DFT results

Q: What does EAM (force field) give for cubic Cu6MgAl intermetallic [No. 225]?
A: The bulk modulus K is 107 GPa.

Q: What does r2SCAN+SOC give for tetragonal V8Pd intermetallic [No. 139]?
A: The formation energy per atom is -0.10 eV per atom.

Q: What does PBEsol give for triclinic BaAg2GeSSe3 [No. 1]?
A: The mean atomic volume is 25.1 Å3/atom.

Q: What does PBEsol give for trigonal scandium indium tungsten oxide (ScInW2O8) [No. 164]?
A: The G_VRH is 17.79 GPa, the Young's modulus E in the Hill approximation is 46.34 GPa, the elastic modulus C11 is 91.50 GPa, the elastic modulus C12 is 44.80 GPa and the elastic modulus C13 is 20.33 GPa.